First-principles data

compound & system & theory & remark & ΔE(∞), reactants and products each at infinite separation [eV] \\
\hline
a Si dangling bond (backed by three Si) near the interface of Si2N2O on Si(001) & 1.0 Å into the Si from interface 2, total charge 0, reaction: Si• + HF → Si-F + H & RPBE & one path at one site in one model; not checked against measurements & 0.96 \\
dangling bond of C3≡Si• type near the SiO$_{2}$ interface with both polar faces of 4H-SiC (model 3) & 0.6 Å into the 4H-SiC from interface 1, the Si face, (0001), of 4H-SiC against SiO2, total charge 0, reaction: Si• + HCl → Si-Cl + H & HISS & one path at one site in one model; not checked against measurements & 0.05 \\
Si dangling bond (two Si and one O back bonds) near the interface of HfO$_{2}$ on Si(001) with a SiO$_{2}$ interlayer & 0.5 Å into the Si from interface 4, the lower (001) face of Si against SiO2, total charge 0, reaction: Si• + H2 → Si-H + H & r2SCAN & one path at one site in one model; the same calculation in HSE06 missed its lab check & 1.02 \\
Si DB (Si_3 back-bonded) near SiO$_{2}$/Si$_{0.75}$Ge$_{0.25}$(001), with Si$_{0.75}$Ge$_{0.25}$ strained to Si & 0.8 Å into the Si0.75Ge0.25 from interface 2, total charge 0, reaction: Si• + HF → Si-F + H & r²SCAN+rVV10 & one path at one site in one model; not checked against measurements & 0.27 \\